{"formula": "CsRbPdSe2", "sg": "Imm2, #44", "case": "(100) face, 3.8 Å thick film", "xc": "HSE", "calculated smallest direct gap [eV]": 1.333}
{"formula": "A15 V3Ge", "case": "point defect Cr_{V}, substituted fraction x = 1/24", "xc": "r²SCAN", "density of states within about 0.4 eV of the Fermi level [states/eV per atom]": 1.159}